Calculated properties

At the LDA level, triclinic GaAl4P4N [P1] (remark: doubtful: it includes the strain energy of another functional's geometry) shows an E_mix (ref. GaAl4P5 and GaAl4N5, both I-4) of 84.53 meV/atom.